Computed values

| compound | symmetry | case | method | remark | result |
|---|---|---|---|---|---|
| CH2CNH adsorbed on Pt(111) | - | - | r²SCAN+rVV10//rev-vdW-DF2 | the same calculation in rev-vdW-DF2 missed its lab check | energy of adsorption (negative = exothermic) -2.44 eV; formation energy E_f with respect to gaseous CH4, NH3 and H2 2.33 eV |
| W | Im-3m | [0-11] step (for a miscut toward (100)) on the (211) surface, single-layer height, without reconstruction | LDA on rescaled PBEsol geometries | not checked against measurements; fitted to a few narrow terraces | step-step interaction coefficient A (energy per unit length A/w², terrace width w) -378 meV Å |
| gas-phase dissociative electron attachment e⁻ + Ni(allyl)(hfac) → Ni(allyl) + hfac⁻ | - | hfac: hexafluoroacetylacetonato | r²SCAN-D4//ωB97X-D3(BJ) | not checked against measurements | 0 K thermochemical threshold energy 1.30 eV |
| otherwise hydrogen-covered AlN(0001) surface | - | reaction C2H5* → H* + C2H4(g) (β-hydride elimination; the group's β H atom goes to a surface Al atom that is two bonds from its site) at two neighbouring top atoms (Al-C2H5 and Al-H), 75% H coverage of the top-layer atoms, lateral cell area 1.00 nm² | ωB97M-V//r²SCAN+rVV10 | not checked against measurements | energy change of reaction, final state = separated products 2.09 eV; reaction energy with products still adsorbed 0.92 eV; desorption energy of the gaseous product 1.16 eV |
| Ge(110)-H surface with 8.8 nm⁻² of additional adsorbed H on top of one H per top Ge atom | - | removal of one surface atom as GeH2(g), in-plane supercell area: 1.36 nm2 | rev-vdW-DF2//r²SCAN+rVV10 | not checked against measurements; a rebuilt layer, which a real surface needn't reach; an upper bound | lowest removal energy found among the sites, with any ligands supplied by the surface 2.02 eV |
| gallium zinc oxide (amorphous, 1 Ga per 1 Zn) | - | Zn atom (bonded to 4 O at 1.89 to 2.21 Å), defect-free, melt-quenched sample 4 | r2SCAN | such values missed their lab check; a learned potential made the glass | ⁶⁷Zn quadrupole coupling constant (C_Q) -34.3 MHz; asymmetry parameter of the nuclear quadrupole interaction 0.89 |
| amorphous Ga-Zn oxide (Ga:Zn = 1:5) | - | Zn atom (with a share of the trapped electrons; neighbours O at 2.03, 2.08 and 2.10 Å; nearest metal Zn at 2.44 Å; 1.54 Å from the defect) at an O vacancy (charge 0; the missing O was bonded to 4 Zn; nearest metals Zn at 1.5 Å, Zn at 1.7 Å, Zn at 2.4 Å, Zn at 2.9 Å and Zn at 3.0 Å) | r2SCAN | not checked against measurements; a learned potential made the glass; includes a lasting rearrangement of the glass; with the core hole its sign may differ | initial-state Zn 1s core-level binding energy shift relative to the Zn average in the defect-free film 0.60 eV; Zn 1s binding energy shift in the initial-state approximation, relative to the same atom without the defect 0.56 eV |
| aqueous oxidation of the Si-H bond of Si(SiH3)(CH3)(OH)-H (a cluster model of silicon with carbon) by peracetic acid | - | 1 M etchant, +3 explicit H2O, multi-step oxidation | LC-ωPBE-D3(BJ)/SMD//B3LYP-D4 | this method missed its lab check; the change with temperature is unreliable | log10(k_Eyring/s⁻¹) per bond at 80 °C with 1 mol/L etchant -7.4 |
| rutile SnO2 | - | niobium–zinc complex (Nb(Sn)–Zn(Sn)), charge 0, spin 1/2, about Cs symmetry, nucleus: Sn with 6 O at 2.01 to 2.14 Å, 2.14 Å from the atom with the most spin | HSE06 | - | site spin magnetisation (Voronoi-cell integration) -0.006 electrons; PAW-sphere s spin population of the atom -0.004 electrons; integrated p spin density inside the atomic PAW sphere -0.007 electrons; integrated d spin density inside the atomic PAW sphere -0.002 electrons; f-projected spin magnetization within the atom's PAW sphere 0.001 electrons |
| [Au(NO3)2(H2O)2]⁺(aq) | - | square planar, singlet, ligand bound by 2 O; ligand, in any protonation state: nitrate | B3LYP-D4/C-PCM with no outer waters | - | highest harmonic vibrational frequency 3709 cm-1 |
| indium gallium oxide (amorphous, 1 In per 1 Ga) | - | In atom (bonded to 5 O; 3.38 Å from the defect) at an O vacancy holding one H (charge -1; as H on metal; the missing O was bonded to 2 In and 2 Ga; nearest metals Ga at 2.3 Å, In at 2.3 Å, Ga at 2.5 Å, In at 2.7 Å and Ga at 2.8 Å) | LAK on r²SCAN geometries | such values missed their lab check, which had only other elements; a learned potential made the glass; it may ionize in a larger cell; metals trap two of the electrons, and in HSE06 such forms are almost never as stable as charge +1 | nuclear quadrupole interaction constant C_Q(¹¹⁵In) 117 MHz |
| CH2NH adsorbed on Al/Cu-terminated θ-CuAl2 (101) slab | - | - | detailed balance with unit sticking on rev-vdW-DF2 | this method missed its lab check on binding energies | base-10 logarithm of the desorption rate constant in s⁻¹ at 200 °C 0.8; base-10 logarithm of the desorption rate constant in s⁻¹ at 300 °C 3.8; base-10 logarithm of the desorption rate constant in s⁻¹ at 400 °C 5.8 |
| indium zinc oxide (amorphous, 1 In per 2 Zn) | - | Zn atom (neighbours O at 1.92, 1.94, 2.01 and 2.11 Å; nearest metal Zn at 2.67 Å; 2.46 Å from the defect) at an O vacancy (charge +2; the missing O was bonded to 5 Zn; nearest metals Zn at 2.0 Å, Zn at 2.1 Å, Zn at 2.1 Å, Zn at 2.5 Å and Zn at 2.5 Å) | r2SCAN | such values missed their lab check; a learned potential made the glass; includes a lasting rearrangement of the glass | ⁶⁷Zn quadrupole coupling constant (C_Q) 21.9 MHz; asymmetry parameter of the nuclear quadrupole interaction 0.81 |
| bare C54-TiSi2(001) | - | Ti atom (bonded to 4 O, and to 2 Si of the surface) of intact adsorbed Ti(OiPr)4, coverage 0.64 per nm² | r²SCAN ΔSCF on r²SCAN+rVV10 geometries | its lab check passed, but had no case like this; the thin slab distorts; the surface is metastable, as it has a lower form; less sure for a transition metal in a compound | ΔBE(Ti 2p3/2) vs. the substrate peak 1.93 eV; Ti 2p3/2 initial-state shift vs. the substrate line 2.18 eV; final-state term of ΔE_B(Ti 2p3/2) relative to the substrate peak -0.25 eV |
| gaseous MoCl2F2 | - | - | r²SCAN-D4//ωB97X-D3(BJ) | the singlet is spin-contaminated, so the true gap may be twice this | singlet–triplet energy difference (singlet minus triplet) 43.8 kJ mol⁻¹ |
| m-ZrO2 | - | nitrogen–tantalum complex (N(O)–Ta(Zr)), charge +1, spin 1/2, on the O site with 3 Zr at a mean 2.09 Å, about C1 symmetry, nucleus: O with 1 Ta at 1.93 Å and 2 Zr at 2.17 to 2.24 Å, 2.67 Å from the atom with the most spin | HSE06 | this charge is never the stable one | oxygen-17 hyperfine interaction tensor eigenvalue closest to zero -4.98 MHz; ¹⁷O principal hyperfine coupling constant (middle by magnitude) -5.54 MHz; largest-magnitude principal value of the ¹⁷O hyperfine tensor -34.9 MHz; core correction A_1c to the ¹⁷O Fermi-contact hyperfine coupling 8.28 MHz |
| monoclinic HfO2 | - | aluminum–yttrium complex (Al(Hf)–Y(Hf)), charge -1, spin 1/2, about C1 symmetry, nucleus: O with 3 Hf at 2.10 to 2.15 Å and 1 O at 2.17 Å, 2.17 Å from the atom with the most spin | DD-PBE0 on HSE06 geometries | this charge is never the stable one | ¹⁷O A_iso -68.5 MHz; axial component of the ¹⁷O hyperfine tensor, (A∥ − A_iso)/2 -70.8 MHz; ¹⁷O quadrupole coupling constant -6.07 MHz; site spin magnetisation (Voronoi-cell integration) 0.429 electrons |
| non-crystalline Al2O3 layer over a non-crystalline SiO2 underlayer | - | added F atom (bonded to 2 Al at 1.90 to 1.91 Å with an angle of 169°; 2.9 Å into the amorphous Al2O3 from the interface) at an O vacancy with added 2 F (charge 0; 1.8 Å into the amorphous Al2O3 from the interface) in a stack | HSE06 | one small model of the interface; includes a wider rearrangement of the stack | net charge on F from ground-state IAO population analysis -0.50 e |
| uncovered (0001) face of ruthenium | - | band of the C-H stretch of CH3 bonded to N (the 2nd highest in wavenumber of 3 such; one mode per cell) at the reacting site after the step SiMe3* → SiMe2* + Me* (earlier: SiMe3(NMe2) dissociates at its bond to NMe2), slab model with a cell area of 1.0 nm² | rev-vdW-DF2 | not checked against measurements; the product may have lower forms | per-cell infrared absorption intensity for light polarized normal to the surface 0.1 km/mol |
| one Sc atom on a substrate-free GaSe single layer with an isolated Se vacancy in the uppermost Se plane | - | - | r²SCAN+rVV10 | this method missed its lab check; a lower state that displaces an atom of the sheet isn't counted | depth of the deepest binding site below the free-atom energy (positive if bound) 3.96 eV; energy at the most stable site relative to bulk Sc 0.23 eV; relative energy of the deepest site (zero: adatom on pristine sheet) -1.48 eV |
| gallium zinc oxide (amorphous, 1 Ga per 2 Zn) | - | Ga atom (bonded to 4 O; 3.22 Å from the defect) at interstitial H (charge +1; as a hydroxyl; nearest metals Zn at 2.3 Å, Zn at 2.4 Å, Ga at 2.6 Å, Zn at 2.7 Å and Zn at 3.1 Å) | r2SCAN | such values missed their lab check; a learned potential made the glass; includes a lasting rearrangement of the glass; the sign means little, as η is near 1 | nuclear quadrupole coupling constant C_Q of ⁷¹Ga -25.4 MHz; asymmetry parameter of the nuclear quadrupole interaction 0.95 |
| indium gallium oxide (amorphous, 3 In per 1 Ga) | - | In atom (bonded to 5 O; 3.85 Å from the defect) at interstitial H (charge -1; as H on metal; nearest metals In at 1.9 Å, In at 2.0 Å, Ga at 2.7 Å, In at 3.2 Å and In at 3.2 Å) | HSE06 on r²SCAN geometries | such values missed their lab check, which had only other elements; a learned potential made the glass; usually not the lowest form at this charge; includes a lasting rearrangement of the glass; the sign means little, as η is near 1 | nuclear quadrupole interaction constant C_Q(¹¹⁵In) -177 MHz |
| uncovered (111) face of silver | - | band of the antisymmetric deformation of CH3 bonded to N (mixed with the antisymmetric deformation of CH3 bonded to Si; the lower in wavenumber of 2 such; 2 modes per cell) at the reacting site after the step SiMe3(NMe2) → SiMe3* + NMe2*, slab model with a cell area of 1.2 nm² | r²SCAN+rVV10 | such values missed their lab check in r2SCAN+rVV10; the product may have lower forms | intensity-weighted centroid of the harmonic frequencies 1425 cm-1; harmonic vibrational frequency upon H-to-D isotopic substitution 1027 cm-1 |
| a-InGaZnO (In:Ga:Zn = 3:1:1) | - | O atom (bonded to 3 In and 1 Zn; 3.13 Å from the defect) at an O vacancy with one H 2.9 Å away (charge -1; as H on metal; the missing O was bonded to 2 In, 1 Ga and 1 Zn; the metals nearest to the vacant site are In at 1.4 Å, Ga at 1.7 Å, In at 2.5 Å, Zn at 2.5 Å and In at 3.6 Å) | LAK on r²SCAN geometries | such values missed their lab check; a learned potential made the glass; metals trap two of the electrons, and in HSE06 such forms are almost never as stable as charge +1 | ¹⁷O quadrupolar coupling constant C_Q 2.37 MHz |